## (100)-oriented Zn4CdMgO6 surface in C2/m, No. 12, 19.5 Å film
HSE06 results
computed band gap: 2.4 eV

## (10-10)-oriented AlZn3Sc2 surface in P63/mmc, No. 194, 9.1 Å film
HSE06 results
computed band gap: 0.0 eV

## (100)-oriented Y2Ge5 surface in Pmmn, No. 59, 7.8 Å film
HSE06 results
computed band gap: 0.0 eV

## SnGaPt4Y4 in P4/m, No. 83
PBEsol results
computed band gap: 0.0 eV

## Y3C in Immm, No. 71
r2SCAN+SOC results
computed band gap: 0.0 eV

## Ga2S3 in Cm, No. 8
HSEsol results
computed band gap: 2.5 eV
observed: Ga2S3 (Cc): band gap 2.8 eV

## (010)-oriented CoMo2W2 surface in Cm, No. 8, 6.3 Å film
HSE06 results
computed band gap: 0.0 eV

## (110)-oriented AgRuTi4 surface in P4/mmm, No. 123, 6.4 Å film
HSE06 results
computed band gap: 0.0 eV

## (100)-oriented MnCuCs2Cl6 surface in I4/mmm, No. 139, 7.2 Å film
HSE06 results
computed band gap: 0.6 eV

## IrRuS4 in P21/c, No. 14
TASK results
computed band gap: 0.0 eV

## (010)-oriented Ge6SiC surface in Cm, No. 8, 5.6 Å film
HSE06 results
computed band gap: 0.0 eV

## NiCoGe, slab cut parallel to the (10-10) plane, about 11 Å thick (on the ordered crystal's own axes)
PBEsol+DMFT results
computed band gap: 0.0 eV